{"compound": "fluorinated (-111) surface of monoclinic HfO2 with 18.3 F atoms per nm²", "system": "surface Hf atom (bonded to 3 O, 4 F and H; 2.2 Å below the adsorbate-free surface's top heavy atom) beside intact adsorbed SiH3(NiPr2), surface coverage 0.76 nm⁻²", "method": "PBEsol ΔSCF on r2SCAN+rVV10 geometries", "remark": "its lab check passed, but had no case like this; the surface is metastable, as it has a lower form; a bond of the surface opens; less sure, as electrons probably drifted into a level that the hole pulls down; less sure for a transition metal in a compound", "core-level Hf 4f7/2 binding-energy shift (relative to the substrate's own line) [eV]": 0.64}
{"compound": "OH-terminated 4H-SiC(0001), one OH per outermost Si atom", "system": "ordered monolayer of the silanetriol C12H12O3Si (O-H* + R-Si(OH)3 → O-Si(OH)2R* + H2O, R = biphenyl-4-yl), 3.49 molecules/nm², 2 per cell", "method": "r2SCAN+rVV10 on rev-vdW-DF2 geometries", "remark": "not checked against measurements; on the hexagonally stacked one of this polytype's two terraces; the silanes aren't cross-linked", "reaction energy per molecule (from the uncoated surface and the gas, negative if favourable) [eV]": -1.03}
{"compound": "inward diffusion of S at the stepped Ir(211) surface", "system": "1.4 S atoms/nm², from its most stable site on the surface to that up to 2.15 Å deep", "method": "RPBE on rescaled rev-vdW-DF2 geometries", "remark": "not checked against measurements; the saddle leads to a state with a displaced host atom", "overall barrier (without zero-point energy) [eV]": 4.14}
{"compound": "MgF2(110)", "system": "ligand transfer F* + Ga(NMe2)3 → NMe2* + GaF(NMe2)2, which hands NMe2 to a top Mg atom (originally bonded to 5 F), 1.58 nm² cell", "method": "r2SCAN+rVV10", "remark": "this method missed its lab check on barriers; a higher saddle may lie on the way; a lower path may exist", "activation barrier (from the adsorbed state) [eV]": 1.90, "transition-state energy (relative to the separated reactants) [eV]": -0.39, "reverse barrier (from the adsorbed products) [eV]": 0.15, "overall barrier (largest rise from any state to a later one, desorption included) [eV]": 4.05}
{"compound": "ferroelectric t-KNbO3(001) (P4mm) between (001)-oriented vanadium plates with no voltage across them", "system": "16 cation planes thick, ending in NbO2 below and KO above, bcc V strained to fit the film, abrupt single-domain model", "method": "r2SCAN+rVV10", "remark": "not checked against measurements", "lower principal strain of the electrode to fit the film (positive if tensile) [%]": -5.8, "higher principal strain of the electrode to fit the film (positive if tensile) [%]": -5.8}
{"compound": "uncovered (110) face of molybdenum", "system": "band of the symmetric N-H stretch of NH2 bonded to two Mo (2 modes per cell) at the reacting site after the step N2H4 → NH2* + NH2* (N2H4 dissociates at its N-N bond), A_cell = 1.1 nm²", "method": "DFT (PBEsol)", "remark": "such values missed their lab check in r2SCAN+rVV10; the product may have lower forms", "harmonic wavenumber (intensity-weighted mean) [cm-1]": 3307}
{"compound": "the gas-phase dissociation TeCl(NHtBu) → TeCl + NHtBu", "method": "PBE0-D3(BJ)//ωB97X-D3(BJ)", "remark": "not checked against measurements", "bond dissociation energy at 0 K [eV]": 2.22}
{"compound": "θ-aluminum oxide", "system": "N_O–Si_Al pair, charge 0, at a 4-fold site of O, Cs symmetry, atom: the defect's N, with 1 Si and 3 Al as neighbours", "method": "r2SCAN meta-GGA", "on-site force constant (stiffest axis, with all other atoms held) [eV/Å²]": 42.4, "on-site force constant (middle axis, with all other atoms held) [eV/Å²]": 19.3, "on-site force constant (softest axis, with all other atoms held) [eV/Å²]": 16.4}
{"compound": "Ge(100)(2×1) with two Br atoms per dimer (one on each Ge)", "system": "etch step (*Ge)2(*GeBr)GeBr + HF(g) → (*Ge)2GeBrF + *GeHBr (HF breaking the Ge-Ge dimer bond), 1.28 nm² slab model", "method": "HSE06-D3(BJ)//r2SCAN+rVV10 with a ωB97M-V cluster correction", "remark": "r2SCAN+rVV10 missed its lab check on barriers", "activation barrier (from the adsorbed state) [eV]": 1.91, "transition-state energy (relative to the separated reactants) [eV]": 1.70, "reverse barrier [eV]": 1.22, "overall barrier (largest rise from any state to a later one) [eV]": 1.91}
{"compound": "an N dangling bond (backed by three Ga) with O in place of the N near the interface of Si3N4 on the polar faces of GaN", "system": "1.0 Å into the GaN from interface 2, the N face, (000-1), of GaN against Si3N4", "method": "HISS", "remark": "one site in one model; the defect moves or rebonds away from this site; not checked against measurements", "passivation reaction energy (negative if exothermic) exchanging atoms with O2 molecules and N2 molecules (Fermi level at mid-gap of GaN) [eV]": -3.72}
{"compound": "molybdenum phosphide (MoP)", "space_group": "P-6m2, no. 187", "system": "WC prototype, fully relaxed shear in the (10-10)[-12-10] slip system", "method": "r2SCAN meta-GGA", "volume change (at 21% shear strain) [%]": 0.6, "volume change (at 22.8% shear strain) [%]": 0.6, "volume change (at 24.5% shear strain) [%]": 0.6}
{"compound": "amorphous In-Ga-Zn oxide (In:Ga:Zn = 1:1:4)", "system": "In atom (bonded to 5 O at 2.08 to 2.27 Å), defect-free, quenched sample 6", "method": "r2SCAN meta-GGA", "remark": "such values missed their lab check, which had only other elements; a learned potential made the glass", "quadrupole coupling C_Q of ¹¹⁵In [MHz]": -174, "field-gradient asymmetry η": 0.26}
{"compound": "interstitial O near the interface of SiO2 on Si0.75Ge0.25(001) strained to Si", "system": "1.2 Å into the Si0.75Ge0.25 from interface 2, bonded to 2 Si at charge 0, Fermi level at the VBM of Si0.75Ge0.25, against O2 molecules", "method": "r2SCAN meta-GGA", "remark": "one site in one model; not checked against measurements", "formation energy (charge 0) [eV]": -3.75}
{"compound": "one adsorbed copper atom at a step with a triangular microfacet (B type) on the (0001) surface of titanium", "method": "r2SCAN+rVV10", "remark": "this method missed its lab check on metal adatoms", "adsorption energy at the step's foot, from the free atom (negative if bound) [eV]": -4.188}
{"compound": "aluminum nitride (AlN)", "system": "Ca_Al–Li_Al pair, charge 0, spin 1/2, about C1 symmetry, nucleus: N with 4 Al at 1.88 to 1.90 Å, 3.49 Å from the atom with the most spin", "method": "HSE06 hybrid DFT", "principal ¹⁴N hyperfine value (smallest in size) [MHz]": 3.52, "principal ¹⁴N hyperfine value (middle in size) [MHz]": 3.54, "principal ¹⁴N hyperfine value (largest in size) [MHz]": 8.17, "core-polarization part of the isotropic ¹⁴N hyperfine coupling [MHz]": -1.35}
{"compound": "bare rutile GeO2 (110) slab", "system": "recoil ejection of Ge from the surface, PKA: Ge with 5 Ge–O bonds to the surface, depth from topmost atom: 1.48 Å, E_PKA = 15.68 eV, direction: outward normal, cell: 1.07 nm², temperature: 0 K, one trajectory", "method": "r2SCAN molecular dynamics", "kinetic energy of the Ge along the normal (at 8.43 fs) [eV]": 13.89, "kinetic energy of the Ge along the normal (at 17.68 fs) [eV]": 11.73, "kinetic energy of the Ge along the normal (at 25.95 fs) [eV]": 10.33, "kinetic energy of the Ge along the normal (at 36.53 fs) [eV]": 8.80, "kinetic energy of the Ge along the normal (at 48.42 fs) [eV]": 6.35, "kinetic energy of the Ge along the normal (at 60.22 fs) [eV]": 4.35}